DFT results

Crystal; Symmetry; Case; Theory; Isotropic ¹³C hyperfine coupling constant [MHz]; Dipolar ¹³C hyperfine coupling constant T (A∥ = a_iso + 2T) [MHz]; ∫(ρ↑ − ρ↓) dV over the atom's Voronoi cell [electrons]
4H-SiC; P63mc; Cl on C's site next to interstitial F, 4H polytype, charge -1, spin 1/2, on the hexagonal site of C, about C1 symmetry, nucleus: C with 4 Si at 1.88 to 1.90 Å, 4.4 Å from the atom with the most spin; DD-PBE0 on HSE06 geometries; 18.9; 1.68; 0.016
cubic diamond (C); -; pair made of a substitutional aluminum impurity and a substitutional tin impurity, charge 0, spin 1/2, about Cs symmetry, nucleus: C with 3 C at 1.47 to 1.53 Å and 1 Al at 1.81 Å, 2.21 Å from the atom with the most spin; DD-PBE0 on HSE06 geometries; 113; 41.9; 0.328